First-principles data

| Formula | Case | Theory | Remark | Free-surface minus interface segregation energy per solute atom (Rice-Wang, negative = embrittling), with the most stable site on either fracture surface [eV] |
|---|---|---|---|---|
| tungsten at the Σ3 (112)[1-10] symmetric tilt grain boundary in fcc rhodium | one segregated atom for every 0.71 nm² of boundary | PBEsol | only its sign in r2SCAN was checked against measurements | -0.29 |